Simulation summary

Si2H6 adsorbed on bare β-Si3N4(0001), coverage 0.67 per nm², intact by r²SCAN+rVV10 (remark: not checked against measurements; the surface is metastable, as it has a lower form; at best metastable, as a reacted form is lower in r2SCAN+rVV10) → adsorption energy E<sub>ads</sub> (negative = exothermic) -1.16 eV
MoCl<sub>4</sub>* on NH-precovered Mo(110), 10.7 NH nm⁻², slab area 1.12 × 10⁻¹⁴ cm² per cell by rev-vdW-DF2 (remark: this method missed its lab check on clean surfaces; an adsorbed state may be short-lived) → E<sub>ads</sub> (negative if bound) -3.13 eV
GaEt3 adsorbed on α-cristobalite SiO2(101) with 4.9 F per nm², coverage 0.61 per nm², intact by HSE06-D3//r²SCAN+rVV10 (remark: not checked against measurements) → adsorption energy E<sub>ads</sub> (negative = exothermic) -0.62 eV
ZrCl4 adsorbed on chlorinated α-Al2O3(0001), with 5.1 terminal Cl and 5.1 bridging OH per nm², coverage 0.73 per nm², intact by rev-vdW-DF2//r²SCAN+rVV10 (remark: not checked against measurements) → adsorption energy E<sub>ads</sub> (negative = exothermic) -0.27 eV
Ru(hfac)2(CO)2 adsorbed on Ru(0001) precovered with 5.0 O per nm², 1.59 nm² cell, hfac: hexafluoroacetylacetonate by r²SCAN+rVV10//rev-vdW-DF2 (remark: the same calculation in rev-vdW-DF2 missed its lab check on clean surfaces) → E<sub>ads</sub> (negative if bound) -3.16 eV, change in adsorbate binding energy from the clean surface (positive = weakened, negative = strengthened) 1.29 eV
H<sub>2</sub> on Si(111) whose top Si atoms each carry one Cl, molecularly adsorbed at 0.87 per nm² by r²SCAN+rVV10 (remark: not checked against measurements) → adsorption energy E<sub>ads</sub> (negative = exothermic) -0.03 eV
SiH4 adsorbed on Si-terminated tetragonal MoSi2(112) precovered with 3.6 (Cp) per nm², slab area 1.65 × 10⁻¹⁴ cm² per cell by optB88-vdW//rev-vdW-DF2 (remark: the same calculation in rev-vdW-DF2 missed its lab check on clean surfaces; the search may have missed a lower arrangement of the layer) → E<sub>ads</sub> (negative if bound) -0.30 eV
Al(N(CH3)2)3 adsorbed on Al-terminated θ-CuAl2(001) precovered with 3.3 (Cp) per nm², slab area 1.83 × 10⁻¹⁴ cm² per cell by optB88-vdW//rev-vdW-DF2 (remark: the same calculation in rev-vdW-DF2 missed its lab check on clean surfaces) → E<sub>ads</sub> (negative if bound) -1.18 eV